First-principles data

At the hybrid DFT (HSE06) level, Sr4Hf2Ti2O11 (Pm) shows an electronic DOS in a window of about ±0.4 eV centered on the Fermi energy of 0.074 states/eV per atom.

According to DFT (PBEsol), the (110) surface plane of tetragonal ZrPdAg (I4mm) (12.3 Å thick) has an electronic DOS in a window of about ±0.2 eV centered on the Fermi energy of 0.617 states/eV per atom.

According to PET-OMAD-S (machine-learned potential), monoclinic Ba$_{3}$Zn$_{2}$Sn$_{3}$Pb (Cm) has a transverse wave speed c$_{T}$ in a polycrystalline solid of 1.900 km s⁻¹ and a Debye characteristic temperature from elastic data of 197.1 K.

At the BEEF-vdW level, the (110) surface plane of ε-Ti$_{2}$N (P4$_{2}$/mnm) (13.9 Å thick) shows an electron work function of 3.71 eV.

At the DFT (r2SCAN) level, tetragonal Pt$_{9}$ZnIn$_{2}$ (P4/mmm) shows a unit-cell parameter a of 3.979 angstrom and a length of lattice vector c of 11.91 angstrom.

At the DFT (r2SCAN) level, the (010) surface plane of orthorhombic SrSiO$_{3}$ (Pna2$_{1}$) (5.6 Å thick) shows an EA of 1.08 eV.

At the r2SCAN+rVV10 level, an In substitutional on Mg in antiperovskite MgCo$_{3}$C (dopant: In, 12.5%) shows an electronic DOS in a window of about ±0.4 eV centered on the Fermi energy of 0.767 states/eV per atom, a spin polarisation in the vicinity of the Fermi level of -18.52 %, a net spin magnetic moment per cell of 20.92 Bohr magnetons and a largest on-site spin moment of 1.004 Bohr magnetons.

At the HSE06+D3(BJ) level, a Sb substitutional on Te (site 3 of 3) in monoclinic Mo$_{2}$V$_{2}$S$_{5}$Te$_{3}$ (Cm) (site fraction 1/6) (remark: doubtful: the cell isn't fully relaxed) shows a ΔE$_{sub}$ of 0.48 eV.

According to DFT (LDA), hexagonal Ag$_{2}$BrI (P6$_{3}$mc) has a calculated band gap of 0.87 eV.

According to DFT (r2SCAN), a Mn substitutional on Hf in rhombohedral Hf$_{2}$GaAl$_{3}$ (R$\bar{3}$m) (site fraction 1/8) has a unit-cell parameter a of 5.236 angstrom, a length of lattice vector c of 12.69 angstrom, a mean dopant-site bond length (CN = 16) of 3.090 angstrom and a per-atom volume change ΔV/V$_{0}$ of -0.868 %.

According to DFT (LDA), the (100) surface plane of tetragonal K$_{3}$InBr$_{4}$ (I4/mmm) (9.8 Å thick) (remark: doubtful: it includes the strain energy of another functional's geometry) has a surface energy of 0.16 J/m².

According to DFT (PBEsol), the (010) surface plane of orthorhombic CaIn$_{2}$SnBi$_{2}$ (Pmc2$_{1}$) (10.7 Å thick) has an average distance from each atom to its closest neighbor of 3.086 angstrom, a film thickness measured between the outermost atomic centers of 9.272 angstrom and a minimum nearest-neighbour distance of 2.950 angstrom.

According to PBEsol+DMFT, monoclinic AuCuF$_{6}$ (C2) has a max. long-lived d moment (PM state) of 0.457 Bohr magnetons and a maximum instantaneous local moment of a d shell of 0.985 Bohr magnetons.

According to HISS, a Sr substitutional on Ca in cubic CaCu$_{4}$In (F$\bar{4}$3m) (site fraction 1/4) has an electronic DOS in a window of about ±0.4 eV centered on the Fermi energy of 0.301 states/eV per atom.

At the SevenNet-l3i5 (machine-learned potential) level, tetragonal Np$_{4}$O$_{4}$I$_{3}$Br (I4mm) (remark: doubtful: it includes the strain energy of another functional's geometry) shows an enthalpy of mixing ΔH$_{mix}$ from the P4/nmm end members NpOI and NpOBr of -2.230 meV per atom.

According to HSE12s, a Si substitutional on P in a sheet of CrPO$_{5}$ (site fraction 1/4) (remark: doubtful: differences from other cells or methods may come from unequal k-meshes, smearings or other settings) has a calculated largest spacing between adjacent energy levels near the Fermi level of 2.718 eV, a calculated energy gap between occupied and unoccupied states of 0.713 eV and a largest on-site spin moment of 1.058 Bohr magnetons.